[PBE] CNZr₂ in P4/mmm, tetragonal, neutral Zr monovacancy (next to 5 C and 1 N), 48-atom cell: average outward movement of the atoms coordinating the defect site = 0.086 Å, largest displacement magnitude among host-lattice atoms = 0.160 Å
[LDA] Cd₅Mg₃Se₂Te₆ in R3m, rhombohedral, neutral Cd monovacancy (site 5 of 5), 48-atom cell: average outward movement of the atoms coordinating the defect site = -0.077 Å, largest displacement magnitude among host-lattice atoms = 0.218 Å
[r2SCAN] GaSnTe₂ in P4/mmm, tetragonal, neutral Sn monovacancy, 32-atom cell: average outward movement of the atoms coordinating the defect site = -0.011 Å, largest displacement magnitude among host-lattice atoms = 0.061 Å
[r2SCAN] GeSi₃ in Pm, monoclinic, neutral Si monovacancy (site 1 of 9), 24-atom cell: average outward movement of the atoms coordinating the defect site = -0.032 Å, largest displacement magnitude among host-lattice atoms = 0.325 Å
[PBEsol] AsCa₂H in P4/mmm, tetragonal, neutral H monovacancy, 32-atom cell: average outward movement of the atoms coordinating the defect site = 0.042 Å, largest displacement magnitude among host-lattice atoms = 0.042 Å
[PBEsol] Al₃AsGa₂Sb₄ in Cm, monoclinic, neutral Ga monovacancy (next to 4 Sb), 30-atom cell: average outward movement of the atoms coordinating the defect site = -0.390 Å, largest displacement magnitude among host-lattice atoms = 0.455 Å
[PBEsol] MgAg2 in Cmcm, neutral Ag vacancy, 36-atom cell: average outward movement of the atoms coordinating the defect site = -0.029 Å, largest displacement magnitude among host-lattice atoms = 0.161 Å
[PBEsol] LaO₆Sc₂Y in R3, rhombohedral, neutral Sc monovacancy (site 1 of 2), 30-atom cell: average outward movement of the atoms coordinating the defect site = 0.246 Å, largest displacement magnitude among host-lattice atoms = 1.658 Å
[PBE] Al₄InP₅ in Cm, monoclinic, neutral Al monovacancy (site 1 of 4), 30-atom cell: average outward movement of the atoms coordinating the defect site = -0.074 Å, largest displacement magnitude among host-lattice atoms = 0.418 Å
[PBEsol] Ga3SbAs2 in P3m1, neutral Ga vacancy (site 1 of 6), 48-atom cell: average outward movement of the atoms coordinating the defect site = -0.219 Å, largest displacement magnitude among host-lattice atoms = 0.420 Å
[PBE+D3(BJ)] Ga₂SeTe in P3̄m1, trigonal, neutral Se antisite on the Ga site (next to 1 Ga and 3 Te), 32-atom cell: average outward movement of the atoms coordinating the defect site = 0.257 Å, largest displacement magnitude among host-lattice atoms = 1.335 Å
[r2SCAN] tungstic oxide in Cmcm, orthorhombic, neutral W monovacancy, 32-atom cell: average outward movement of the atoms coordinating the defect site = -0.169 Å, largest displacement magnitude among host-lattice atoms = 0.762 Å
[PBEsol] GePt₄Si₃ in Pmn2₁, orthorhombic, neutral Ge monovacancy, 32-atom cell: average outward movement of the atoms coordinating the defect site = -0.065 Å, largest displacement magnitude among host-lattice atoms = 0.174 Å
[PBEsol] In3GaN4 in P-43m, neutral In vacancy, 32-atom cell: average outward movement of the atoms coordinating the defect site = 0.175 Å, largest displacement magnitude among host-lattice atoms = 0.181 Å
[PBE] GaAl5N6 in Cm, neutral N vacancy (site 4 of 6), 24-atom cell: average outward movement of the atoms coordinating the defect site = -0.061 Å, largest displacement magnitude among host-lattice atoms = 0.149 Å
[PBEsol] moncheite (platinum ditelluride), neutral Te monovacancy, 27-atom cell: average outward movement of the atoms coordinating the defect site = 0.119 Å, largest displacement magnitude among host-lattice atoms = 0.187 Å
[PBE+D3(BJ)] Ga₂SSe in P3m1, trigonal, neutral S antisite on the Se site (site 1 of 2), 32-atom cell: average outward movement of the atoms coordinating the defect site = -0.030 Å, largest displacement magnitude among host-lattice atoms = 0.030 Å
[rev-vdW-DF2] Se₄TaW in P6̄m2, hexagonal, neutral Ta monovacancy, 24-atom cell: average outward movement of the atoms coordinating the defect site = 0.018 Å, largest displacement magnitude among host-lattice atoms = 0.090 Å
[PBE] AsGa₄Sb₃ in Amm2, orthorhombic, neutral As antisite on the Sb site (site 2 of 2), 32-atom cell: average outward movement of the atoms coordinating the defect site = -0.125 Å, largest displacement magnitude among host-lattice atoms = 0.137 Å
[r2SCAN] C₅Hf₆ in C2/m, monoclinic, neutral Hf monovacancy (site 1 of 2), 33-atom cell: average outward movement of the atoms coordinating the defect site = 0.124 Å, largest displacement magnitude among host-lattice atoms = 0.136 Å
[PBEsol] magnesium germanium nitride in R3m, rhombohedral, neutral N monovacancy (next to 3 Ge and 1 Mg), 28-atom cell: average outward movement of the atoms coordinating the defect site = -0.007 Å, largest displacement magnitude among host-lattice atoms = 0.057 Å
[PBEsol] O₃ScY in R3c, rhombohedral, neutral Sc antisite on the Y site, 30-atom cell: average outward movement of the atoms coordinating the defect site = -0.097 Å, largest displacement magnitude among host-lattice atoms = 0.151 Å
[PBEsol] Ge₃Si₂Sn in P3m1, trigonal, neutral Sn monovacancy, 24-atom cell: average outward movement of the atoms coordinating the defect site = -0.407 Å, largest displacement magnitude among host-lattice atoms = 0.622 Å
[r2SCAN+rVV10] Mo₂S₈TaW in Pmm2, orthorhombic, neutral Mo antisite on the S site (next to 2 Mo and 1 W), 24-atom cell: average outward movement of the atoms coordinating the defect site = -0.195 Å, largest displacement magnitude among host-lattice atoms = 0.305 Å